{"formula": "gaseous Li(MeCp)⁺", "case": "doublet, cation of: (methylcyclopentadienyl)lithium", "xc": "ωB97X-D3(BJ)", "min. Li-C distance (centre to ligand) [Å]": 2.254, "maximum centre-to-ligand Li–C distance [Å]": 2.302}